Computed values

We ran MEAM (force field) on Ni₃Fe₄Mn (C2, no. 5) (remark: without LO-TO splitting) and found that its top zone-centre optical mode is 265 1/cm. We ran r²SCAN+rVV10 on Nb₂Hf₃Se₉Te (P3m1, no. 156) and found that its formation energy per atom is -1.25 eV per atom. We ran rVV10 on FePb4 (P4/mcc) and found that its net magnetic moment μ is 0.41 μ_B/atom. When Chevrel-phase Mo₃Te₄ (biaxial ε_∥ = -1.6%, (112̄0) plane) is calculated with DFT-r2SCAN, the unit-cell edge length c is 11.71 Å, the density is 7.280 g/cm^3, the ⟨d_NN⟩ is 2.709 Å, the minimum distance from Te to its nearest neighbors is 2.729 Å, the maximum first-shell Te–neighbour separation r_max is 2.904 Å and the out-of-plane strain normal to (112̄0) is 1.600 %. Measurements on unstrained Mo3Te4 (R-3) find a = 10.2, c = 11.65 Å. When Pt₇Fe₂ (P3̄1m, no. 162) is calculated with DFT-PBEsol, the D(E) averaged from about 0.2 eV below to about 0.2 eV above E_F is 0.880 states/eV per atom, the spin polarization near the Fermi level is -22.61 % and the maximum spin magnetic moment on a single atom is 3.089 μ_B. When InIrSr₂O₆ (C2/m, no. 12) is calculated with DFT-PBEsol, the a-axis lattice constant is 9.782 Å, the cell length b is 5.650 Å, the unit-cell edge length c is 5.780 Å, the density is 7.348 g/cm^3, the ⟨d_NN⟩ is 2.087 Å and the β angle of the conventional unit cell is 125.1 degrees. We ran DFT-HSE06 on Lu₂Ge₂O₅ (P3̄m1, no. 164) and found that its calculated lowest direct bandgap is 1.571 eV and its optical transition energy (median) is 6.103 eV. We ran DFT-r2SCAN on Ca₄Se₃ (R3̄m, no. 166) and found that its D(E) averaged from about 0.2 eV below to about 0.2 eV above E_F is 0.142 states/eV per atom, its G_Hill is 24.76 GPa, its aggregate Young's modulus Y (VRH) is 61.66 GPa, its C11 is 76.20 GPa, its C12 is 23.57 GPa and its C13 is 21.14 GPa.